Task: estimate the DFT-HSE06 result for an added F atom (bonded to 1 Si at 1.61 Å; 0.3 Å into the Si from the interface) at an O vacancy with added 2 F (charge 0; 0.4 Å into the amorphous SiO2 from the interface) in a stack of SiO₂ on (001) silicon (model 2) (remark: one small model of the interface).
Answer: ground-state F partial charge from intrinsic atomic orbitals -0.53 e

Task: estimate the DFT-HSE06 result for an added F atom (bonded to 1 Si at 1.58 Å; 2.1 Å into the amorphous SiO2 from the interface) at an O vacancy with added F (charge +1; 2.1 Å into the amorphous SiO2 from the interface) in a stack of non-crystalline SiO₂ layer over a non-crystalline InGaZnO₄ underlayer (remark: one small model of the interface; includes a wider rearrangement of the stack; atoms move off their sites).
Answer: ground-state F partial charge from intrinsic atomic orbitals -0.53 e